Relaxed structures from a DFT study of these cases:
- a 2-atom Mn cluster on Ir(111)
- a single Mn adatom on Ir(111)
- a 3-atom Mn cluster on Ir(111)
- a 4-atom Mn cluster on Ir(111)
- a 5-atom Mn cluster on Ir(111)
- a 6-atom Mn cluster on Ir(111)

They can include metastable forms and reference structures, such as a clean host or a free molecule. Learned potentials proposed many of the starting structures, and made any amorphous part.

A slab (Ir64Mn3, net moment 3.9 μB), relaxed in r2SCAN+rVV10 with the first 32 atoms held:
67
Lattice="10.8442 0 0 5.4221 9.3913 0 0 0 25.1" pbc="T T F"
Ir 1.356 0.783 2
Ir 4.067 0.783 2
Ir 6.778 0.783 2
Ir 9.489 0.783 2
Ir 2.711 3.13 2
Ir 5.422 3.13 2
Ir 8.133 3.13 2
Ir 10.844 3.13 2
Ir 4.067 5.478 2
Ir 6.778 5.478 2
Ir 9.489 5.478 2
Ir 12.2 5.478 2
Ir 5.422 7.826 2
Ir 8.133 7.826 2
Ir 10.844 7.826 2
Ir 13.555 7.826 2
Ir 2.711 1.565 4.214
Ir 5.422 1.565 4.214
Ir 8.133 1.565 4.214
Ir 10.844 1.565 4.214
Ir 4.067 3.913 4.214
Ir 6.778 3.913 4.214
Ir 9.489 3.913 4.214
Ir 12.2 3.913 4.214
Ir 5.422 6.261 4.214
Ir 8.133 6.261 4.214
Ir 10.844 6.261 4.214
Ir 13.555 6.261 4.214
Ir 6.778 8.609 4.214
Ir 9.489 8.609 4.214
Ir 12.2 8.609 4.214
Ir 14.911 8.609 4.214
Ir 4.065 2.349 6.39
Ir 6.778 2.343 6.393
Ir 9.495 2.342 6.395
Ir 12.195 2.345 6.391
Ir 5.42 4.705 6.39
Ir 8.135 4.701 6.4
Ir 10.85 4.698 6.401
Ir 13.554 4.708 6.392
Ir 9.489 7.044 6.395
Ir 12.21 7.045 6.414
Ir 6.767 7.05 6.402
Ir 14.909 7.05 6.418
Ir 8.127 9.387 6.386
Ir 10.852 9.389 6.391
Ir 13.564 9.373 6.404
Ir 16.261 9.387 6.407
Ir 1.411 0.815 8.591
Ir 4.068 0.787 8.561
Ir 6.768 0.801 8.568
Ir 9.436 0.829 8.598
Ir 2.714 3.126 8.563
Ir 5.426 3.125 8.561
Ir 8.128 3.138 8.565
Ir 10.84 3.132 8.573
Ir 4.076 5.407 8.595
Ir 12.192 5.414 8.605
Ir 6.789 5.467 8.57
Ir 9.479 5.474 8.575
Ir 5.467 7.808 8.64
Ir 8.143 7.822 8.567
Ir 10.785 7.86 8.592
Ir 13.54 7.861 8.653
Mn 10.845 0.103 10.56
Mn 4.09 6.928 10.602
Mn 12.066 6.992 10.572

A slab (Ir64Mn3, net moment 4 μB), relaxed in RPBE with the first 32 atoms held:
67
Lattice="10.9924 0 0 5.4962 9.5197 0 0 0 25.4431" pbc="T T F"
Ir 1.375 0.794 2.027
Ir 4.122 0.794 2.027
Ir 6.871 0.794 2.027
Ir 9.619 0.794 2.027
Ir 2.748 3.173 2.027
Ir 5.496 3.173 2.027
Ir 8.244 3.173 2.027
Ir 10.992 3.173 2.027
Ir 4.122 5.553 2.027
Ir 6.871 5.553 2.027
Ir 9.619 5.553 2.027
Ir 12.367 5.553 2.027
Ir 5.496 7.933 2.027
Ir 8.244 7.933 2.027
Ir 10.992 7.933 2.027
Ir 13.74 7.933 2.027
Ir 2.748 1.586 4.272
Ir 5.496 1.586 4.272
Ir 8.244 1.586 4.272
Ir 10.992 1.586 4.272
Ir 4.122 3.966 4.272
Ir 6.871 3.966 4.272
Ir 9.619 3.966 4.272
Ir 12.367 3.966 4.272
Ir 5.496 6.347 4.272
Ir 8.244 6.347 4.272
Ir 10.992 6.347 4.272
Ir 13.74 6.347 4.272
Ir 6.871 8.727 4.272
Ir 9.619 8.727 4.272
Ir 12.367 8.727 4.272
Ir 15.115 8.727 4.272
Ir 5.498 0.007 6.478
Ir 8.243 0.007 6.478
Ir 4.132 2.384 6.479
Ir 6.87 2.393 6.496
Ir 9.608 2.384 6.479
Ir 12.367 2.386 6.48
Ir 2.753 4.757 6.475
Ir 5.506 4.754 6.495
Ir 8.235 4.754 6.495
Ir 10.988 4.757 6.475
Ir 4.127 7.134 6.479
Ir 6.87 7.122 6.489
Ir 9.614 7.134 6.479
Ir 12.366 7.141 6.471
Ir 8.251 9.514 6.479
Ir 16.483 9.514 6.479
Ir 6.87 0.74 8.727
Ir 1.374 0.792 8.677
Ir 4.106 0.779 8.682
Ir 9.635 0.779 8.682
Ir 5.436 3.14 8.746
Ir 8.304 3.14 8.746
Ir 2.729 3.165 8.681
Ir 11.012 3.165 8.681
Ir 4.064 5.583 8.718
Ir 9.677 5.583 8.718
Ir 12.367 5.555 8.674
Ir 5.493 7.95 8.682
Ir 8.248 7.95 8.682
Ir 10.996 7.935 8.676
Ir 13.737 7.935 8.676
Ir 6.87 5.611 8.761
Mn 6.87 2.397 10.709
Mn 5.419 4.779 10.716
Mn 8.322 4.78 10.716

A slab (Ir64Mn3, net moment 3.9 μB), relaxed in PBEsol with the first 32 atoms held:
67
Lattice="10.834 0 0 5.417 9.3825 0 0 0 25.0764" pbc="T T F"
Ir 1.355 0.782 1.998
Ir 4.063 0.782 1.998
Ir 6.772 0.782 1.998
Ir 9.48 0.782 1.998
Ir 2.708 3.127 1.998
Ir 5.417 3.127 1.998
Ir 8.125 3.127 1.998
Ir 10.834 3.127 1.998
Ir 4.063 5.473 1.998
Ir 6.772 5.473 1.998
Ir 9.48 5.473 1.998
Ir 12.188 5.473 1.998
Ir 5.417 7.819 1.998
Ir 8.125 7.819 1.998
Ir 10.834 7.819 1.998
Ir 13.542 7.819 1.998
Ir 2.708 1.564 4.21
Ir 5.417 1.564 4.21
Ir 8.125 1.564 4.21
Ir 10.834 1.564 4.21
Ir 4.063 3.909 4.21
Ir 6.772 3.909 4.21
Ir 9.48 3.909 4.21
Ir 12.189 3.909 4.21
Ir 5.417 6.255 4.21
Ir 8.125 6.255 4.21
Ir 10.834 6.255 4.21
Ir 13.542 6.255 4.21
Ir 6.772 8.601 4.21
Ir 9.48 8.601 4.21
Ir 12.188 8.601 4.21
Ir 14.897 8.601 4.21
Ir 5.419 0.007 6.392
Ir 8.124 0.007 6.392
Ir 4.071 2.349 6.39
Ir 9.471 2.349 6.39
Ir 6.771 2.356 6.402
Ir 12.188 2.351 6.39
Ir 2.712 4.688 6.388
Ir 5.425 4.687 6.401
Ir 8.118 4.687 6.401
Ir 10.831 4.688 6.388
Ir 4.067 7.032 6.392
Ir 6.771 7.022 6.4
Ir 9.476 7.032 6.392
Ir 12.188 7.038 6.384
Ir 8.131 9.377 6.391
Ir 16.246 9.377 6.39
Ir 6.771 0.735 8.607
Ir 1.354 0.78 8.556
Ir 4.046 0.767 8.561
Ir 9.496 0.767 8.561
Ir 2.689 3.119 8.56
Ir 5.357 3.095 8.613
Ir 8.186 3.095 8.613
Ir 10.853 3.119 8.56
Ir 4.008 5.5 8.596
Ir 6.771 5.53 8.631
Ir 9.534 5.5 8.596
Ir 12.188 5.476 8.554
Ir 5.413 7.834 8.561
Ir 8.129 7.834 8.561
Ir 10.838 7.821 8.556
Ir 13.538 7.821 8.556
Mn 6.771 2.411 10.517
Mn 5.366 4.689 10.524
Mn 8.176 4.689 10.524

A slab (Ir64Mn4, net moment 0.2 μB), relaxed in r2SCAN+rVV10 with the first 32 atoms held:
68
Lattice="10.8442 0 0 5.4221 9.3913 0 0 0 25.1" pbc="T T F"
Ir 1.356 0.783 2
Ir 4.067 0.783 2
Ir 6.778 0.783 2
Ir 9.489 0.783 2
Ir 2.711 3.13 2
Ir 5.422 3.13 2
Ir 8.133 3.13 2
Ir 10.844 3.13 2
Ir 4.067 5.478 2
Ir 6.778 5.478 2
Ir 9.489 5.478 2
Ir 12.2 5.478 2
Ir 5.422 7.826 2
Ir 8.133 7.826 2
Ir 10.844 7.826 2
Ir 13.555 7.826 2
Ir 2.711 1.565 4.214
Ir 5.422 1.565 4.214
Ir 8.133 1.565 4.214
Ir 10.844 1.565 4.214
Ir 4.067 3.913 4.214
Ir 6.778 3.913 4.214
Ir 9.489 3.913 4.214
Ir 12.2 3.913 4.214
Ir 5.422 6.261 4.214
Ir 8.133 6.261 4.214
Ir 10.844 6.261 4.214
Ir 13.555 6.261 4.214
Ir 6.778 8.609 4.214
Ir 9.489 8.609 4.214
Ir 12.2 8.609 4.214
Ir 14.911 8.609 4.214
Ir 0.004 0.004 6.397
Ir 2.718 0.004 6.41
Ir 5.418 0.01 6.416
Ir 8.129 0.003 6.392
Ir 1.368 2.344 6.393
Ir 4.073 2.339 6.416
Ir 6.766 2.341 6.411
Ir 9.484 2.344 6.389
Ir 2.716 4.692 6.392
Ir 5.423 4.691 6.392
Ir 8.127 4.694 6.389
Ir 10.843 4.695 6.39
Ir 4.067 7.044 6.403
Ir 6.783 7.045 6.397
Ir 12.199 7.049 6.392
Ir 9.492 7.056 6.393
Ir 1.294 0.808 8.598
Ir 4.052 0.774 8.639
Ir 6.827 0.752 8.629
Ir 9.495 0.779 8.569
Ir 10.841 3.135 8.562
Ir 2.665 3.169 8.608
Ir 5.42 3.189 8.629
Ir 8.182 3.159 8.598
Ir 4.063 5.494 8.569
Ir 6.777 5.485 8.569
Ir 9.491 5.473 8.562
Ir 12.196 5.476 8.563
Ir 5.414 7.822 8.576
Ir 8.125 7.76 8.598
Ir 10.855 7.766 8.608
Ir 13.568 7.815 8.569
Mn 3.998 2.427 10.647
Mn 6.827 2.377 10.6
Mn 7.993 9.311 10.596
Mn 10.879 9.292 10.647

A slab (Ir64Mn4, net moment 8 μB), relaxed in r2SCAN+rVV10 with the first 32 atoms held:
68
Lattice="10.8442 0 0 5.4221 9.3913 0 0 0 25.1" pbc="T T F"
Ir 1.356 0.783 2
Ir 4.067 0.783 2
Ir 6.778 0.783 2
Ir 9.489 0.783 2
Ir 2.711 3.13 2
Ir 5.422 3.13 2
Ir 8.133 3.13 2
Ir 10.844 3.13 2
Ir 4.067 5.478 2
Ir 6.778 5.478 2
Ir 9.489 5.478 2
Ir 12.2 5.478 2
Ir 5.422 7.826 2
Ir 8.133 7.826 2
Ir 10.844 7.826 2
Ir 13.555 7.826 2
Ir 2.711 1.565 4.214
Ir 5.422 1.565 4.214
Ir 8.133 1.565 4.214
Ir 10.844 1.565 4.214
Ir 4.067 3.913 4.214
Ir 6.778 3.913 4.214
Ir 9.489 3.913 4.214
Ir 12.2 3.913 4.214
Ir 5.422 6.261 4.214
Ir 8.133 6.261 4.214
Ir 10.844 6.261 4.214
Ir 13.555 6.261 4.214
Ir 6.778 8.609 4.214
Ir 9.489 8.609 4.214
Ir 12.2 8.609 4.214
Ir 14.911 8.609 4.214
Ir 2.716 -0.001 6.392
Ir 4.062 2.345 6.396
Ir 6.789 2.345 6.396
Ir 9.485 2.35 6.393
Ir 12.201 2.352 6.387
Ir 5.423 4.702 6.399
Ir 8.146 4.697 6.408
Ir 10.843 4.704 6.412
Ir 13.551 4.701 6.387
Ir 6.779 7.045 6.395
Ir 9.502 7.042 6.412
Ir 12.194 7.043 6.424
Ir 14.898 7.05 6.402
Ir 10.853 9.382 6.39
Ir 13.552 9.388 6.409
Ir 16.259 9.387 6.385
Ir 1.357 0.781 8.559
Ir 4.059 0.799 8.568
Ir 6.724 0.83 8.594
Ir 9.54 0.804 8.592
Ir 2.722 3.122 8.564
Ir 5.417 3.139 8.565
Ir 8.122 3.127 8.577
Ir 10.853 3.076 8.594
Ir 12.242 5.439 8.626
Ir 4.081 5.469 8.567
Ir 6.76 5.475 8.569
Ir 9.441 5.455 8.638
Ir 5.43 7.824 8.566
Ir 8.084 7.857 8.598
Ir 10.833 7.877 8.628
Ir 13.591 7.807 8.656
Mn 8.119 0.114 10.567
Mn 10.826 4.581 10.617
Mn 9.391 7.09 10.626
Mn 12.18 7 10.652

A slab (Ir64Mn4, net moment 8.7 μB), relaxed in r2SCAN+rVV10 with the first 32 atoms held:
68
Lattice="10.8442 0 0 5.4221 9.3913 0 0 0 25.1" pbc="T T F"
Ir 1.356 0.783 2
Ir 4.067 0.783 2
Ir 6.778 0.783 2
Ir 9.489 0.783 2
Ir 2.711 3.13 2
Ir 5.422 3.13 2
Ir 8.133 3.13 2
Ir 10.844 3.13 2
Ir 4.067 5.478 2
Ir 6.778 5.478 2
Ir 9.489 5.478 2
Ir 12.2 5.478 2
Ir 5.422 7.826 2
Ir 8.133 7.826 2
Ir 10.844 7.826 2
Ir 13.555 7.826 2
Ir 2.711 1.565 4.214
Ir 5.422 1.565 4.214
Ir 8.133 1.565 4.214
Ir 10.844 1.565 4.214
Ir 4.067 3.913 4.214
Ir 6.778 3.913 4.214
Ir 9.489 3.913 4.214
Ir 12.2 3.913 4.214
Ir 5.422 6.261 4.214
Ir 8.133 6.261 4.214
Ir 10.844 6.261 4.214
Ir 13.555 6.261 4.214
Ir 6.778 8.609 4.214
Ir 9.489 8.609 4.214
Ir 12.2 8.609 4.214
Ir 14.911 8.609 4.214
Ir 1.356 2.348 6.385
Ir 4.071 2.346 6.389
Ir 6.778 2.338 6.397
Ir 9.485 2.346 6.39
Ir 5.416 4.692 6.399
Ir 8.139 4.692 6.399
Ir 10.844 4.7 6.389
Ir 13.555 4.7 6.389
Ir 9.498 7.049 6.397
Ir 14.902 7.049 6.397
Ir 6.778 7.05 6.399
Ir 12.2 7.055 6.414
Ir 8.137 9.389 6.389
Ir 10.854 9.386 6.414
Ir 13.546 9.386 6.414
Ir 16.262 9.389 6.39
Ir 1.355 0.784 8.561
Ir 4.016 0.812 8.59
Ir 6.777 0.834 8.642
Ir 9.539 0.811 8.59
Ir 2.709 3.129 8.56
Ir 5.42 3.146 8.569
Ir 8.135 3.146 8.569
Ir 10.845 3.13 8.56
Ir 12.199 5.42 8.59
Ir 4.079 5.469 8.569
Ir 6.778 5.478 8.565
Ir 9.477 5.469 8.569
Ir 5.436 7.82 8.569
Ir 8.119 7.82 8.569
Ir 10.8 7.801 8.642
Ir 13.599 7.8 8.641
Mn 5.257 0.096 10.634
Mn 8.294 0.092 10.633
Mn 12.202 6.854 10.633
Mn 12.197 8.607 12.626

A slab (Ir64Mn4, net moment 0.2 μB), relaxed in RPBE with the first 32 atoms held:
68
Lattice="10.9924 0 0 5.4962 9.5197 0 0 0 25.4431" pbc="T T F"
Ir 1.375 0.794 2.027
Ir 4.122 0.794 2.027
Ir 6.871 0.794 2.027
Ir 9.619 0.794 2.027
Ir 2.748 3.173 2.027
Ir 5.496 3.173 2.027
Ir 8.244 3.173 2.027
Ir 10.992 3.173 2.027
Ir 4.122 5.553 2.027
Ir 6.871 5.553 2.027
Ir 9.619 5.553 2.027
Ir 12.367 5.553 2.027
Ir 5.496 7.933 2.027
Ir 8.244 7.933 2.027
Ir 10.992 7.933 2.027
Ir 13.74 7.933 2.027
Ir 2.748 1.586 4.272
Ir 5.496 1.586 4.272
Ir 8.244 1.586 4.272
Ir 10.992 1.586 4.272
Ir 4.122 3.966 4.272
Ir 6.871 3.966 4.272
Ir 9.619 3.966 4.272
Ir 12.367 3.966 4.272
Ir 5.496 6.347 4.272
Ir 8.244 6.347 4.272
Ir 10.992 6.347 4.272
Ir 13.74 6.347 4.272
Ir 6.871 8.727 4.272
Ir 9.619 8.727 4.272
Ir 12.367 8.727 4.272
Ir 15.115 8.727 4.272
Ir 0.005 0.005 6.481
Ir 2.756 0.005 6.493
Ir 5.492 0.009 6.497
Ir 8.239 0.005 6.478
Ir 1.387 2.375 6.481
Ir 4.128 2.372 6.496
Ir 6.859 2.373 6.495
Ir 9.612 2.377 6.476
Ir 2.752 4.755 6.476
Ir 5.498 4.753 6.478
Ir 8.239 4.756 6.476
Ir 10.991 4.759 6.474
Ir 4.123 7.14 6.483
Ir 6.877 7.142 6.48
Ir 12.365 7.146 6.476
Ir 9.621 7.153 6.481
Ir 1.313 0.816 8.721
Ir 4.113 0.788 8.745
Ir 6.926 0.756 8.749
Ir 9.629 0.788 8.681
Ir 2.699 3.217 8.728
Ir 5.492 3.24 8.748
Ir 8.289 3.199 8.724
Ir 10.987 3.177 8.677
Ir 9.619 5.547 8.677
Ir 4.118 5.572 8.681
Ir 6.871 5.565 8.681
Ir 12.363 5.551 8.676
Ir 5.487 7.928 8.687
Ir 8.233 7.869 8.721
Ir 11.006 7.868 8.728
Ir 13.755 7.92 8.681
Mn 6.859 2.374 10.708
Mn 8.174 9.479 10.707
Mn 4.064 2.429 10.751
Mn 11.006 9.445 10.752

A slab (Ir64Mn4, net moment 0.2 μB), relaxed in PBEsol with the first 32 atoms held:
68
Lattice="10.834 0 0 5.417 9.3825 0 0 0 25.0764" pbc="T T F"
Ir 1.355 0.782 1.998
Ir 4.063 0.782 1.998
Ir 6.772 0.782 1.998
Ir 9.48 0.782 1.998
Ir 2.708 3.127 1.998
Ir 5.417 3.127 1.998
Ir 8.125 3.127 1.998
Ir 10.834 3.127 1.998
Ir 4.063 5.473 1.998
Ir 6.772 5.473 1.998
Ir 9.48 5.473 1.998
Ir 12.188 5.473 1.998
Ir 5.417 7.819 1.998
Ir 8.125 7.819 1.998
Ir 10.834 7.819 1.998
Ir 13.542 7.819 1.998
Ir 2.708 1.564 4.21
Ir 5.417 1.564 4.21
Ir 8.125 1.564 4.21
Ir 10.834 1.564 4.21
Ir 4.063 3.909 4.21
Ir 6.772 3.909 4.21
Ir 9.48 3.909 4.21
Ir 12.189 3.909 4.21
Ir 5.417 6.255 4.21
Ir 8.125 6.255 4.21
Ir 10.834 6.255 4.21
Ir 13.542 6.255 4.21
Ir 6.772 8.601 4.21
Ir 9.48 8.601 4.21
Ir 12.188 8.601 4.21
Ir 14.897 8.601 4.21
Ir 0.005 0.005 6.393
Ir 2.715 0.004 6.4
Ir 5.415 0.006 6.4
Ir 8.122 0.004 6.39
Ir 1.365 2.342 6.395
Ir 4.067 2.341 6.4
Ir 6.762 2.34 6.402
Ir 9.473 2.343 6.391
Ir 2.712 4.688 6.388
Ir 5.419 4.686 6.39
Ir 8.12 4.687 6.391
Ir 10.832 4.69 6.388
Ir 4.064 7.038 6.393
Ir 6.778 7.039 6.393
Ir 9.481 7.048 6.395
Ir 12.187 7.042 6.388
Ir 6.826 0.741 8.617
Ir 1.3 0.803 8.602
Ir 4.061 0.781 8.598
Ir 9.492 0.776 8.562
Ir 8.161 3.148 8.607
Ir 10.827 3.131 8.558
Ir 2.661 3.17 8.606
Ir 5.409 3.195 8.617
Ir 4.059 5.493 8.56
Ir 6.772 5.486 8.561
Ir 9.479 5.465 8.558
Ir 12.185 5.471 8.555
Ir 5.409 7.814 8.565
Ir 8.116 7.761 8.602
Ir 10.847 7.756 8.606
Ir 13.558 7.806 8.56
Mn 6.7 2.305 10.518
Mn 8.112 9.375 10.517
Mn 4.016 2.356 10.557
Mn 10.82 9.337 10.557

A slab (Ir64Mn4, net moment 7.8 μB), relaxed in RPBE with the first 32 atoms held:
68
Lattice="10.9924 0 0 5.4962 9.5197 0 0 0 25.4431" pbc="T T F"
Ir 1.375 0.794 2.027
Ir 4.122 0.794 2.027
Ir 6.871 0.794 2.027
Ir 9.619 0.794 2.027
Ir 2.748 3.173 2.027
Ir 5.496 3.173 2.027
Ir 8.244 3.173 2.027
Ir 10.992 3.173 2.027
Ir 4.122 5.553 2.027
Ir 6.871 5.553 2.027
Ir 9.619 5.553 2.027
Ir 12.367 5.553 2.027
Ir 5.496 7.933 2.027
Ir 8.244 7.933 2.027
Ir 10.992 7.933 2.027
Ir 13.74 7.933 2.027
Ir 2.748 1.586 4.272
Ir 5.496 1.586 4.272
Ir 8.244 1.586 4.272
Ir 10.992 1.586 4.272
Ir 4.122 3.966 4.272
Ir 6.871 3.966 4.272
Ir 9.619 3.966 4.272
Ir 12.367 3.966 4.272
Ir 5.496 6.347 4.272
Ir 8.244 6.347 4.272
Ir 10.992 6.347 4.272
Ir 13.74 6.347 4.272
Ir 6.871 8.727 4.272
Ir 9.619 8.727 4.272
Ir 12.367 8.727 4.272
Ir 15.115 8.727 4.272
Ir 2.753 -0.001 6.477
Ir 10.988 -0.001 6.477
Ir 1.374 2.38 6.469
Ir 4.125 2.376 6.477
Ir 6.87 2.369 6.48
Ir 9.615 2.376 6.477
Ir 5.49 4.756 6.48
Ir 8.251 4.756 6.48
Ir 10.995 4.765 6.477
Ir 13.739 4.765 6.477
Ir 6.87 7.147 6.48
Ir 9.628 7.146 6.48
Ir 15.105 7.146 6.48
Ir 12.367 7.151 6.497
Ir 11.002 9.514 6.497
Ir 13.731 9.514 6.497
Ir 1.374 0.797 8.675
Ir 4.072 0.823 8.723
Ir 9.669 0.822 8.723
Ir 2.745 3.172 8.675
Ir 5.494 3.192 8.68
Ir 8.246 3.192 8.68
Ir 10.995 3.172 8.675
Ir 4.138 5.542 8.68
Ir 9.603 5.542 8.68
Ir 12.367 5.495 8.723
Ir 6.87 5.553 8.676
Ir 5.514 7.925 8.68
Ir 8.227 7.925 8.68
Ir 6.87 0.853 8.753
Ir 10.941 7.903 8.753
Ir 13.792 7.903 8.753
Mn 5.386 0.063 10.732
Mn 8.355 0.064 10.732
Mn 12.366 7.012 10.733
Mn 12.366 8.728 12.713

A slab (Ir64Mn4, net moment 6.9 μB), relaxed in PBEsol with the first 32 atoms held:
68
Lattice="10.834 0 0 5.417 9.3825 0 0 0 25.0764" pbc="T T F"
Ir 1.355 0.782 1.998
Ir 4.063 0.782 1.998
Ir 6.772 0.782 1.998
Ir 9.48 0.782 1.998
Ir 2.708 3.127 1.998
Ir 5.417 3.127 1.998
Ir 8.125 3.127 1.998
Ir 10.834 3.127 1.998
Ir 4.063 5.473 1.998
Ir 6.772 5.473 1.998
Ir 9.48 5.473 1.998
Ir 12.188 5.473 1.998
Ir 5.417 7.819 1.998
Ir 8.125 7.819 1.998
Ir 10.834 7.819 1.998
Ir 13.542 7.819 1.998
Ir 2.708 1.564 4.21
Ir 5.417 1.564 4.21
Ir 8.125 1.564 4.21
Ir 10.834 1.564 4.21
Ir 4.063 3.909 4.21
Ir 6.772 3.909 4.21
Ir 9.48 3.909 4.21
Ir 12.189 3.909 4.21
Ir 5.417 6.255 4.21
Ir 8.125 6.255 4.21
Ir 10.834 6.255 4.21
Ir 13.542 6.255 4.21
Ir 6.772 8.601 4.21
Ir 9.48 8.601 4.21
Ir 12.188 8.601 4.21
Ir 14.897 8.601 4.21
Ir 2.713 0 6.39
Ir 10.829 0 6.391
Ir 1.354 2.346 6.383
Ir 4.065 2.342 6.39
Ir 6.771 2.337 6.39
Ir 9.477 2.342 6.391
Ir 5.411 4.688 6.391
Ir 8.132 4.688 6.391
Ir 10.836 4.695 6.39
Ir 13.541 4.696 6.39
Ir 6.771 7.044 6.391
Ir 9.488 7.042 6.39
Ir 12.188 7.046 6.403
Ir 14.889 7.042 6.39
Ir 10.842 9.378 6.403
Ir 13.535 9.378 6.403
Ir 1.354 0.785 8.556
Ir 4.014 0.81 8.607
Ir 6.772 0.843 8.619
Ir 9.528 0.81 8.608
Ir 2.706 3.126 8.556
Ir 5.415 3.147 8.56
Ir 8.127 3.147 8.56
Ir 10.837 3.126 8.556
Ir 12.188 5.417 8.608
Ir 4.079 5.462 8.56
Ir 6.771 5.473 8.555
Ir 9.464 5.462 8.56
Ir 5.435 7.811 8.56
Ir 8.108 7.811 8.56
Ir 10.781 7.788 8.618
Ir 13.596 7.789 8.619
Mn 5.359 0.033 10.523
Mn 8.182 0.033 10.526
Mn 12.189 6.971 10.523
Mn 12.181 8.599 12.35

A slab (Ir64Mn5, net moment 4.2 μB), relaxed in r2SCAN+rVV10 with the first 32 atoms held:
69
Lattice="10.8442 0 0 5.4221 9.3913 0 0 0 25.1" pbc="T T F"
Ir 1.356 0.783 2
Ir 4.067 0.783 2
Ir 6.778 0.783 2
Ir 9.489 0.783 2
Ir 2.711 3.13 2
Ir 5.422 3.13 2
Ir 8.133 3.13 2
Ir 10.844 3.13 2
Ir 4.067 5.478 2
Ir 6.778 5.478 2
Ir 9.489 5.478 2
Ir 12.2 5.478 2
Ir 5.422 7.826 2
Ir 8.133 7.826 2
Ir 10.844 7.826 2
Ir 13.555 7.826 2
Ir 2.711 1.565 4.214
Ir 5.422 1.565 4.214
Ir 8.133 1.565 4.214
Ir 10.844 1.565 4.214
Ir 4.067 3.913 4.214
Ir 6.778 3.913 4.214
Ir 9.489 3.913 4.214
Ir 12.2 3.913 4.214
Ir 5.422 6.261 4.214
Ir 8.133 6.261 4.214
Ir 10.844 6.261 4.214
Ir 13.555 6.261 4.214
Ir 6.778 8.609 4.214
Ir 9.489 8.609 4.214
Ir 12.2 8.609 4.214
Ir 14.911 8.609 4.214
Ir 1.355 2.345 6.395
Ir 9.481 2.345 6.393
Ir 4.063 2.351 6.385
Ir 6.781 2.351 6.39
Ir 2.717 4.7 6.392
Ir 5.419 4.703 6.411
Ir 8.121 4.696 6.402
Ir 10.844 4.697 6.403
Ir 4.075 7.046 6.422
Ir 6.766 7.043 6.411
Ir 9.482 7.048 6.399
Ir 12.206 7.048 6.395
Ir 8.123 9.388 6.393
Ir 10.848 9.386 6.387
Ir 13.563 9.386 6.411
Ir 16.259 9.39 6.402
Ir 1.4 0.821 8.605
Ir 4.067 0.78 8.559
Ir 6.731 0.8 8.599
Ir 9.49 0.844 8.623
Ir 2.707 3.125 8.565
Ir 5.414 3.069 8.591
Ir 8.138 3.134 8.571
Ir 10.847 3.149 8.569
Ir 4.021 5.448 8.645
Ir 6.823 5.45 8.634
Ir 9.504 5.475 8.57
Ir 12.182 5.469 8.566
Ir 5.434 7.84 8.622
Ir 8.182 7.848 8.607
Ir 10.839 7.825 8.568
Ir 13.512 7.796 8.642
Mn 8.091 0.033 10.607
Mn 10.905 0.118 10.647
Mn 5.442 4.543 10.618
Mn 4.081 6.989 10.682
Mn 6.888 7.04 10.652

A slab (Ir64Mn5, net moment 4.5 μB), relaxed in r2SCAN+rVV10 with the first 32 atoms held:
69
Lattice="10.8442 0 0 5.4221 9.3913 0 0 0 25.1" pbc="T T F"
Ir 1.356 0.783 2
Ir 4.067 0.783 2
Ir 6.778 0.783 2
Ir 9.489 0.783 2
Ir 2.711 3.13 2
Ir 5.422 3.13 2
Ir 8.133 3.13 2
Ir 10.844 3.13 2
Ir 4.067 5.478 2
Ir 6.778 5.478 2
Ir 9.489 5.478 2
Ir 12.2 5.478 2
Ir 5.422 7.826 2
Ir 8.133 7.826 2
Ir 10.844 7.826 2
Ir 13.555 7.826 2
Ir 2.711 1.565 4.214
Ir 5.422 1.565 4.214
Ir 8.133 1.565 4.214
Ir 10.844 1.565 4.214
Ir 4.067 3.913 4.214
Ir 6.778 3.913 4.214
Ir 9.489 3.913 4.214
Ir 12.2 3.913 4.214
Ir 5.422 6.261 4.214
Ir 8.133 6.261 4.214
Ir 10.844 6.261 4.214
Ir 13.555 6.261 4.214
Ir 6.778 8.609 4.214
Ir 9.489 8.609 4.214
Ir 12.2 8.609 4.214
Ir 14.911 8.609 4.214
Ir 0.003 0.003 6.393
Ir 2.711 0.011 6.403
Ir 5.419 0.003 6.393
Ir 8.133 0 6.407
Ir 1.362 2.346 6.412
Ir 4.061 2.346 6.412
Ir 6.77 2.348 6.394
Ir 9.497 2.348 6.394
Ir 2.711 4.688 6.413
Ir 5.411 4.697 6.389
Ir 8.133 4.699 6.391
Ir 10.855 4.697 6.389
Ir 4.068 7.037 6.401
Ir 12.198 7.037 6.401
Ir 6.778 7.053 6.395
Ir 9.488 7.053 6.395
Ir 1.305 0.746 8.62
Ir 4.117 0.746 8.62
Ir 6.793 0.78 8.572
Ir 9.474 0.78 8.573
Ir 2.711 3.127 8.626
Ir 8.133 3.136 8.563
Ir 5.48 3.16 8.596
Ir 10.786 3.161 8.597
Ir 4.095 5.506 8.615
Ir 6.781 5.483 8.562
Ir 9.485 5.483 8.562
Ir 12.171 5.506 8.614
Ir 5.413 7.817 8.57
Ir 8.133 7.794 8.613
Ir 10.854 7.817 8.57
Ir 13.556 7.835 8.574
Mn 4.285 2.311 10.626
Mn 11.978 2.309 10.626
Mn 2.709 0.015 10.667
Mn 2.707 4.663 10.676
Mn 2.708 2.376 12.614
